We ran r2SCAN+rVV10 on VO(PO4) in C2/m and found that its decomposition energy (negative if stable) is 44 meV per atom.
When NaSbTe2 in Cc is calculated with r2SCAN+rVV10, the decomposition energy (negative if stable) is 21 meV per atom.
When Y2ZnN2S in R-3m is calculated with DFT (r2SCAN), the decomposition energy (negative if stable) is 26 meV per atom.
We ran DFT (r2SCAN) on NaSi2BO6 in P4_3 and found that its decomposition energy (negative if stable) is 24 meV per atom.
When LaCoBe2 in R3m is calculated with r2SCAN+rVV10, the decomposition energy (negative if stable) is 157 meV per atom and the total density of states (TDOS) at EF is 0.65 per eV per atom.
We ran r2SCAN+rVV10 on NaCdP in P6_3/mmc and found that its decomposition energy (negative if stable) is 65 meV per atom.
We ran DFT (r2SCAN) on Ca4Al4Si4H3 in P3m1 and found that its decomposition energy (negative if stable) is 14 meV per atom, its cohesive energy is 3.68 eV/atom and its total density of states (TDOS) at EF is 0.08 per eV per atom.
We ran hybrid DFT (HSE06) on RbInP2S6 in P312 and found that its decomposition energy (negative if stable) is -24 meV per atom.